Computed values

GaCr3V3Ge (space group Ia-3, no. 206) by r2SCAN, quasi-harmonic to first order → direction-averaged linear expansion coefficient α_L(300 K) computed with the r2SCAN functional 12.1 10⁻⁶/K, average linear thermal expansion coefficient from 300 to 1000 K calculated with r2SCAN 12.7 10⁻⁶/K, average Grüneisen parameter at 300 K (r2SCAN) 1.26, thermal pressure coefficient αK_T at 300 K calculated with r²SCAN 3.60 MPa/K
V6ZnMg8O24 (space group I-4, no. 82) by HSE06 hybrid DFT → calculated band gap 4.75 eV
inverse spinel iron(II,III) oxide by r2SCAN meta-GGA → mass per unit volume 5.28 g/cm³, formation energy with respect to competing phases -31 meV per atom, E_coh per atom 5.26 eV atom⁻¹, electronic density of states at the Fermi level N(E_F) 0.45 per eV per atom; vs expt.: density = 5.2 g/cm³ (293 K), cohesive energy = 4.97 eV per atom (cubic, atomization enthalpy at 298 K, thermochemical cycle)
AuSbTe (space group C2/c, no. 15) by r2SCAN+rVV10 → mass per unit volume 9.09 g/cm³, E_coh per atom 3.16 eV atom⁻¹
marcasite-type FeSe2 (space group Pnnm) by r2SCAN meta-GGA → highest Γ-point phonon frequency without LO–TO splitting 317 1/cm, IR intensity ratio I_max/ΣI 34 %, maximum IR mode intensity 412 km/mol per formula unit, total IR intensity per unit volume 24.80 km/mol per Å³, ν (strongest IR line) 314 1/cm
In6PbTlO12 (space group R-3, no. 148) by r2SCAN, harmonic → lowest zone-centre optical mode frequency calculated with r2SCAN (negative if imaginary) 70 1/cm, r2SCAN maximum zone-center phonon frequency without the nonanalytic correction 555 1/cm, ω_min at cell-doubling q-points (r2SCAN, negative if imaginary) -75 1/cm, largest imaginary phonon frequency (r2SCAN, given as negative, 0 if none) -75 1/cm, highest r2SCAN phonon frequency 585 1/cm
Al4HfC4 (space group P-3m1, no. 164), (0001) facet by r2SCAN meta-GGA → IP 4.09 eV
inverse perovskite Ba3SiO, temperature: 600, bands: hse06, carriers: electrons, doping: 19 by r2SCAN's bands fitted to HSE06's (with spin-orbit coupling) → band gap used in the calculation (HSE06 with spin-orbit coupling) 0.60 eV
Ca3InO (space group Pm-3m) by Meep, on r2SCAN → wire-grid PER at 248 nm 14.8 dB, TM transmittance of the wire-grid polarizer at 248 nm 39 %
PbThMo10Re2Se6S10 (space group P-1) by HSE06 hybrid DFT → calculated band gap 1.44 eV
Zr4N5 (space group I4/m) by r2SCAN meta-GGA → mass per unit volume 6.15 g/cm³, formation energy with respect to competing phases 56 meV per atom, E_coh per atom 6.98 eV atom⁻¹, electronic density of states at the Fermi level N(E_F) 0.19 per eV per atom
Al2Ga3YLa2O12 (space group I41/acd, no. 142) by HSE06 hybrid DFT → calculated E_g^dir 5.27 eV, calculated band gap with SOC 5.26 eV